Calculated properties

1. α-cristobalite SiO2(101) surface with 4.9 single silanol groups/nm², reaction Zn-O-H* + LaCp3 → Zn-O-La(C5H5)2* + CpH (next cycle's ligand exchange; following O-H* + ZnMe2 → O-ZnMe* + CH4 and then O-ZnMe* + H2O → O-Zn(OH)* + CH4; the grafted Zn is bonded to one O and one OH of the surface), A_cell = 1.63 nm²: HSE06-D3(BJ)//r2SCAN+rVV10 (remark: r2SCAN+rVV10 missed its lab check on barriers; other bonds change too) activation barrier (from the adsorbed state) 0.49 eV, transition-state energy (relative to the separated reactants) -1.18 eV, reverse barrier (from the adsorbed products) 0.64 eV, overall barrier (largest rise from any state to a later one, desorption included) 0.71 eV
2. otherwise H-covered Ge(001)-2×1, reaction I* + H* → HI(g) (recombinative desorption) at the two atoms of one dimer (Ge-I and Ge-H), 2.56 nm² cell: HSE06-D3(BJ)//r2SCAN+rVV10 with a ωB97M-V cluster correction (remark: r2SCAN+rVV10 missed its lab check on barriers; no saddle was found) activation barrier 2.51 eV